First-principles data

Formula & Symmetry & Method & Remark & ΔH_f [eV atom⁻¹] \\
\hline
InAlO3 & R-3c & WC & doubtful: it includes the strain energy of another functional's geometry & -2.3 \\